* BiMnO4, slab cut parallel to the (110) plane, film thickness ~8 Å, plane indexed on the ordered lattice: DFT-HSE06 workfunction 6.77 eV
* trigonal InAuAg2 (space group #156), (11-20) slab, 4.5 Å thick layer: DFT-PBEsol workfunction 4.52 eV
* Sc6Ag5Sn, (001) film, about 7 Å thick ({110} on the underlying cubic axes): WC workfunction 3.09 eV
* PdRhAs, slab cut parallel to the (10-10) plane, thickness ≈ 11 Å, indices referred to the ordered cell, Cu substituted for the outermost Pd: SOGGA workfunction 4.63 eV
* monoclinic Ag6Au2Mn (space group #12), (001) slab, 12.1 Å thick layer: DFT-PBEsol workfunction 4.46 eV
* tetragonal Ru3W (space group #139), (100) slab, 5.7 Å thick layer: DFT-PBEsol workfunction 4.89 eV
* cubic ZnRhSb (space group #216), (110) slab, 12.8 Å thick layer: DFT (LDA) workfunction 4.82 eV
* Y3Ag8, (001) film, about 11 Å thick ({210} on the underlying cubic axes): HSE12s workfunction 3.92 eV
* orthorhombic Sc2SbS (space group #62), (001) slab, 19.6 Å thick layer: DFT-PBEsol workfunction 2.36 eV
* YScRuAg (space group P4mm), (110) surface, 7.0 Å film: HSE12s+SOC workfunction 3.59 eV
* tetragonal Ni2Ru2Mo (space group #107), (110) slab, 3.7 Å thick layer: DFT-r2SCAN workfunction 4.70 eV
* MgYPdAu, (110) film, about 12 Å thick, with Zn for the outermost Au: vdW-DF3-opt2 workfunction 3.60 eV
* Mg3Hf2TaN6 (space group C2/m), (100) surface, 19.9 Å film: DFT-r2SCAN workfunction 2.08 eV
* Se (space group Cmcm), (110) surface, 8.7 Å film: DFT-r2SCAN (remark: doubtful) workfunction 4.88 eV [measured: Se (gray, P3121): work function 5.9 eV (listed as electronic, not thermal, work function)]
* Ru2Rh (space group P-3m1), (10-11) surface, 9.2 Å film: DFT-HSE06 workfunction 4.79 eV
* NpCu2Ge2 (space group I4/mmm), (100) surface, 4.0 Å film: PBEsol+SOC workfunction 4.25 eV